Computed values

NaPO₃ [#2] by r2SCAN meta-GGA => shear modulus 28 GPa, Young's modulus 70 GPa
Sb3AsS6 [Cm], no spin by r²SCAN+D4 => formation energy -0.3 eV/atom
MgAl₆O₁₀ [#8], As at an interstitial site by r2SCAN meta-GGA => binding energy of one added As atom -8.40 eV, volume that one added As atom takes up 19.0 Å³, change of the cell's net moment with one As atom added 1 μB
Fe₃Ir₁₃ [#229] by r2SCAN meta-GGA => mean surface energy of the equilibrium shape 2.56 J/m², flatness of the equilibrium shape 1, elongation of the equilibrium shape 1, sphericity of the equilibrium shape 0.93, formation energy of a 5 nm particle 0.215 eV per atom
Cu₂CdO₄ [#88], (110) surface plane by r2SCAN meta-GGA => semilocal ionisation energy 6.66 eV, semilocal electron affinity 6.08 eV
G-type Ce₂Si₂O₇ by HSE06 hybrid DFT => calculated least direct gap 4.36 eV
SiSe2 [P21/c], P on Se's site by r²SCAN+rVV10, against HSE06's band edges => defect's donor level, below the conduction-band bottom 2.60 eV, defect's acceptor level, above the valence-band top 1.45 eV, defect's deepest level, from the nearer band edge 1.45 eV, peak of the defect's emission 1.45 eV, defect's classical barrier to capture 1.50 eV
HfFeP [Pnma] by r²SCAN+rVV10 => density 10.55 g/cm³, energy above competing phases 20 meV/atom, cohesive energy 6.04 eV/atom, states at Fermi level 0.40 per eV per atom
Ca₂LaGe₄ [#71], (001) surface plane by r2SCAN meta-GGA => surface energy 0.5 J/m2
Fe₇Co [#229], interstitial Fe by r2SCAN meta-GGA (remark: with the framework broken) => binding energy of one added Fe atom -5.01 eV
AgBS2 [I-42d] by r2SCAN meta-GGA => magnetic moment 0.0 μB/atom
AgGeAsSe [R3m] by r²SCAN+rVV10 => formation energy -0.1 eV/atom
ordered Hf₀.₅Ti₀.₅N [#166], dilute Fe impurity by r2SCAN meta-GGA => heat of solution of Fe 0.98 eV, heat of solution of Fe at saturation 0.98 eV, change of volume by one atom of Fe -3.4 Å³
Cr2NbO8 [C2/m] by r²SCAN+rVV10 => volume 14 Å³/atom
Ba₅SrO₆ [#12] by an optimally tuned hybrid with spin-orbit coupling => calculated band gap 4.1 eV
V₂Si [#62] by r2SCAN meta-GGA => largest atomic moment 0.73 μB, magnetisation 0.00 T, size of the spin polarisation at Fermi level 0.00 %, lead of parallel spins over the best other order -5 meV per magnetic atom